| Compound | Space group | System | Theory | Remark | Result |
|---|---|---|---|---|---|
| bare Mo(110) | - | C atom (bonded to H, C and S, and to Mo of the surface) of intact adsorbed thiophene, coverage 0.89 per nm² | r²SCAN ΔSCF on r²SCAN+rVV10 geometries | its lab check passed, but had no case like this; at best metastable, as a reacted form is lower | binding energy E_b of the carbon 1s level with respect to the Fermi energy after calibration to one experimental line 284.14 eV |
| the gas-phase silylation MoCp(CO)2(NO) + SiH4 → Mo(SiH3)(CO)2(NO) + CpH | - | - | ωB97M-V//ωB97X-D3(BJ) | not checked against measurements | reaction enthalpy ΔH_r (298 K) 270.2 kJ mol⁻¹; Gibbs free energy of reaction at 100 °C and 1 bar 254.7 kJ mol⁻¹; Gibbs free energy of reaction at 200 °C and 1 bar 250.2 kJ mol⁻¹; Gibbs free energy of reaction at 300 °C and 1 bar 245.6 kJ mol⁻¹; Gibbs free energy of reaction at 400 °C and 1 bar 240.9 kJ mol⁻¹ |
| zincblende Ge₀.₅Si₀.₅ | F4̄3m | Nb substituting for Ge, 1×10²⁰ cm⁻³ of off-center niobium in the +1 charge state, ordered host model, no scattering by free electrons or holes | r²SCAN + T-matrix and Boltzmann transport | this method missed its lab check on dopants that give free carriers; the real, disordered material conducts heat much less well | lattice thermal conductivity reduction at 300 K 65 %; 300 K thermal resistivity rise due to defects 15 m K/kW |
| a-HfO₂ (6.7 OH/nm²) | - | surface O atom (bonded to Hf, and to Hf of the adsorbate; level with the adsorbate-free surface's top heavy atom) beside the adsorbed product of the step O-H* + HfCl4 → O-HfCl3* + HCl, adsorbed at an areal density of 0.84/nm² | r²SCAN on r²SCAN+rVV10 geometries | one small patch, and a learned potential made the glass; the product may have lower forms | ground-state Bader charge of O -1.20 e; atoms-in-molecules (AIM) charge on O with the core vacancy present and its charge counted -0.71 e |
| ferroelectric lithium tantalate | R3c | Ga substituting for Ta | DD-RSH-CAM | - | closest gallium–oxygen distance, charge state -2 1.93 Å; off-center distance of the Ga dopant, charge state -2 0.01 Å |
| ZnInGaO₄ (indium gallium zinc oxide) | R3m | W substituting for Zn | r²SCAN with HSE06 band edges | an unsure finite-size correction | zero-phonon line for hole capture in charge state +3 2.09 eV; structural relaxation energy after a defect of charge +3 captures a hole 1.06 eV; mean phonon energy of the q → q + 1 hole-capture transition with q = +3 73 meV; HR factor S, lower limit (h⁺ capture, charge state +3) 14.5; classical barrier for nonradiative hole capture in charge state +3 0.25 eV; spectral width of the emission at T = 300 K (h⁺ capture, initial q = +3) 0.70 eV |
| 2H-tungsten diselenide | P6₃/mmc | H–vacancy complex (Hᵢ–V_W), 2H polytype, at the measured lattice, charge -1, C2v symmetry, local vibrational mode: the 3rd highest of 3, a bend or wag of H across its bonds to W and W | r2SCAN | the ground state's spin is unsure; may depend on the cell's size and k-points | harmonic vibrational frequency 798 cm⁻¹; harmonic vibrational frequency of the deuterated defect (H → D) 567 cm⁻¹ |
| diamond cubic silicon | - | substitutional S, ground-state structure at each charge state q | HSE06 | - | isotropic elastic dipole in charge state +2 with the Fermi level at the VBM (positive for lattice expansion) 0.0 eV |